Calculated properties

PBEsol+DMFT gives Zr4Sn4Fe2CoNi in P4, #75 a largest lasting magnetic moment of any d shell in the paramagnetic regime of 0.799 Bohr magnetons, a max. instantaneous d moment of 1.892 Bohr magnetons and a quasiparticle mass enhancement 1/Z of 1.661.

PBEsol+DMFT predicts that a silicon dopant on a boron site in CrGaB2O6 in R-3, #148 (1 out of 8) has a largest lasting magnetic moment of any d shell in the paramagnetic regime of 3.861 Bohr magnetons and a max. instantaneous d moment of 3.919 Bohr magnetons.